an extra Ca atom in amorphous La2Si2O7, charge 0, mean over cells' lowest sites / r2SCAN (remark: a learned potential made the glass) / net Bader charge of Ca 1.63 e / total magnetization 0.0 μ_B
4H-SiC (P63mc), Sc on Si's site next to interstitial O, in its lowest form at each charge / DD-r²SCAN (remark: not checked against measurements) / defect relaxation volume for q = 0 18.7 Å^3 / rate of change of formation energy with (001) in-plane biaxial tensile strain at charge 0 -701 meV/% / minimum ∂E_form/∂ε over orientations, uniaxial tension along [100] with lateral relaxation, charge state 0 -335 meV/% / dE_f/dε for uniaxial stress ∥ [100] (ε > 0 in tension, q = 0, max. over orientations) -169 meV/%